At the DFT (r2SCAN) level, the (110) surface plane of CdRh₂S₄ in Fd3̄m (remark: may be polar) shows an E_surf of 1.08 J m-2.
According to DFT (r2SCAN), the (100) surface plane of CaMg₂UN₄ in I4/mmm has an E_surf of 0.79 J m-2.
At the DFT (r2SCAN) level, the (110) surface plane of ZnGaAlO₄ in Imma (remark: may be polar) shows an E_surf of 2.04 J m-2.
At the DFT (r2SCAN) level, the (10-11) surface of InAl2F9 in P321 shows an E_surf of 1.05 J m-2.
According to DFT (r2SCAN), the (11̄0) surface plane of Hf₃ZrO in P1̄ has an E_surf of 2.15 J m-2.
At the DFT (PBEsol) level, the (010) surface plane of Ba₃Au₂Sn₃ in Cmcm shows an E_surf of 0.42 J m-2.
At the DFT (r2SCAN) level, the (310) surface plane of Hg₂BeTe₃ in Cmc2₁ shows an E_surf of 0.18 J m-2.
At the DFT (r2SCAN) level, the (001) surface plane of TlICl₄ in Fddd shows an E_surf of 0.07 J m-2.
According to DFT (r2SCAN), the (210) surface plane of full-Heusler Co₂MnAl has an E_surf of 2.40 J m-2.
According to DFT (r2SCAN), the (112) surface plane of BaLaCuO₂(BO₃) in P4bm (remark: may be polar) has an E_surf of 1.04 J m-2.
According to DFT (r2SCAN), the (010) surface of Sc9Ni5Ge8 in Immm (no spin) has an E_surf of 1.62 J m-2.
Measurements on ZrO2 (monoclinic, P21/c) find a mean surface energy of 1.9 J/m² (surface enthalpy, derived from calorimetric data). According to r²SCAN+rVV10, the (110) surface of ZrO2 in Pca21 has an E_surf of 1.88 J m-2.
According to DFT (r2SCAN), the (110) surface of BaPd2Sn in Pnma has an E_surf of 0.79 J m-2.
According to r²SCAN+rVV10, the (105) surface plane of Cu₂HgSiS₄ in I4̄2m has an E_surf of 0.64 J m-2.
At the r²SCAN+rVV10 level, the (112̄0) surface plane of La₃NiAu₃ in R3̄ (spin-restricted) (remark: perhaps lowered by a distortion) shows an E_surf of 1.07 J m-2.
At the r²SCAN+rVV10 level, the (101) surface of Ag2ZnSnTe4 in I-4 shows an E_surf of 0.40 J m-2.
According to r²SCAN+U, the (110) surface plane of AcFeO₃ in Pm3̄m (remark: may be polar) has an E_surf of 2.62 J m-2.
According to DFT (r2SCAN), the (311) surface plane of SiS₂ in Fd3̄m has an E_surf of 0.33 J m-2.
At the r²SCAN+rVV10 level, the (010) surface of TmTe5 in Cmcm shows an E_surf of 0.14 J m-2.
At the DFT (r2SCAN) level, the (101) surface plane of MgBeSn₂P₄ in I4̄ shows an E_surf of 0.79 J m-2.
According to r²SCAN+rVV10, the (101) surface plane of Hg₈Bi in P1̄ has an E_surf of 0.49 J m-2.
According to r²SCAN+D4, the (001) surface plane of LuSbS₃ in P2₁/m has an E_surf of 0.11 J m-2.
According to DFT (r2SCAN), the (105) surface plane of LaNb₂Ge₂ in I4/mmm has an E_surf of 1.64 J m-2.
At the r²SCAN+rVV10 level, the (010) surface plane of Ga₅As₃Te₃ in Pmm2 shows an E_surf of 0.55 J m-2.
At the DFT (r2SCAN) level, the (0001) surface plane of Li₂Se₂ in P6₃/mmc shows an E_surf of 0.35 J m-2.
At the r²SCAN+rVV10 level, the (110) surface plane of wurtzite-stannite Cu₂CdGeS₄ shows an E_surf of 0.48 J m-2.
According to r²SCAN+rVV10, the (101̄) surface plane of CaSbO₂Cl in P2₁/m has an E_surf of 0.44 J m-2.
According to r²SCAN+rVV10, the (0001) surface plane of Na₃NdBr₆ in R3̄ (remark: may be polar) has an E_surf of 0.39 J m-2.
At the DFT (r2SCAN) level, the (110) surface plane of Sc₂IrGa in Fm3̄m shows an E_surf of 1.35 J m-2.
At the DFT (r2SCAN) level, the (010) surface plane of TaNb₁₂Al₃ in Pmmm shows an E_surf of 2.37 J m-2.
According to DFT (r2SCAN), the (111) surface of SmRh3C in Pm-3m has an E_surf of 1.74 J m-2.
According to DFT (r2SCAN), the (30-1) surface of MnCr2Se4 in C2/m (remark: may be polar) has an E_surf of 0.57 J m-2.